Calculated properties

When a Sb-for-Se substitution in zinc-blende ZnSe (F-43m) (charge -1, no free-carrier scattering, 1e20 defects/cm³) is calculated with r2SCAN + T-matrix and Boltzmann transport (remark: this method missed its lab check on dopants that give free carriers; the defect's scattering is probably a little low; the change in the bonds probably reaches beyond the atoms calculated), the phonon heat conductivity at a temperature of 200 K is 23.4 W m⁻¹ K⁻¹, the phonon heat conductivity at a temperature of 400 K is 11.5 W m⁻¹ K⁻¹ and the phonon heat conductivity at a temperature of 600 K is 7.33 W m⁻¹ K⁻¹.